Calculated properties

LaAgSn in P6_3mc was studied in HSE06, where its bandgap calculated with spin–orbit coupling (SOC) equals 0.00 eV.

Within HSE06, RaSr4Ti5O15 in P4/mmm is found to have a bandgap calculated with spin–orbit coupling (SOC) of 3.17 eV.

Within r2SCAN, AcPtH2 in R-3m is found to have a bandgap calculated with spin–orbit coupling (SOC) of 0.00 eV.

Zn4TlP3 in R-3m was studied in HSE06, where its bandgap calculated with spin–orbit coupling (SOC) equals 0.00 eV.

BaZnBiAs in I4/mmm was studied in r2SCAN+rVV10, where its bandgap calculated with spin–orbit coupling (SOC) equals 0.00 eV.

Ti2Pd3Au4 in C2/m was studied in r2SCAN, where its bandgap calculated with spin–orbit coupling (SOC) equals 0.00 eV.

Within HSE06, MgZn7O8 in P3m1 is found to have a bandgap calculated with spin–orbit coupling (SOC) of 2.80 eV.

Within r2SCAN+rVV10, La3AsTe2 in Immm is found to have a bandgap calculated with spin–orbit coupling (SOC) of 0.00 eV.

Pd12Pt3Au in P4/mmm was studied in r2SCAN, where its bandgap calculated with spin–orbit coupling (SOC) equals 0.00 eV.

Na2Pd3Pb2 in R-3m was studied in r2SCAN, where its bandgap calculated with spin–orbit coupling (SOC) equals 0.00 eV.

Within r2SCAN, TiSb2 (titanium diantimonide) in C2/m is found to have a bandgap calculated with spin–orbit coupling (SOC) of 0.00 eV.

Within r2SCAN, Ce3PbSn6 in Cmmm is found to have a bandgap calculated with spin–orbit coupling (SOC) of 0.00 eV.

Within r2SCAN, Ta2VMn in P4/mmm is found to have a bandgap calculated with spin–orbit coupling (SOC) of 0.00 eV.

La2RuSn2 in C2/m was studied in r2SCAN, where its bandgap calculated with spin–orbit coupling (SOC) equals 0.00 eV.

Within r2SCAN, Hf2TiInC in P4/mmm is found to have a bandgap calculated with spin–orbit coupling (SOC) of 0.00 eV.

Within r2SCAN+rVV10, TaNb2VSe8 in R3m is found to have a bandgap calculated with spin–orbit coupling (SOC) of 0.00 eV.

Within r2SCAN, Ti2Ni9Pt in P4/mmm is found to have a bandgap calculated with spin–orbit coupling (SOC) of 0.00 eV.

Within r2SCAN, Sc2HfCo3 in P-3m1 is found to have a bandgap calculated with spin–orbit coupling (SOC) of 0.00 eV.

Within HSE06, LaRhPdSbAs in P4/nmm is found to have a bandgap calculated with spin–orbit coupling (SOC) of 0.00 eV.

ThIn in Pbcm was studied in r2SCAN, where its bandgap calculated with spin–orbit coupling (SOC) equals 0.00 eV.

LaYIr2Ga2 in P-3m1 was studied in r2SCAN, where its bandgap calculated with spin–orbit coupling (SOC) equals 0.00 eV.

Ca2Pt2Sb in C2/c was studied in r2SCAN, where its bandgap calculated with spin–orbit coupling (SOC) equals 0.00 eV.

Within HSE06, Ca2MgSbN in P4/mmm is found to have a bandgap calculated with spin–orbit coupling (SOC) of 0.06 eV.

FePdOTe in P4/nmm was studied in r2SCAN, where its bandgap calculated with spin–orbit coupling (SOC) equals 0.00 eV.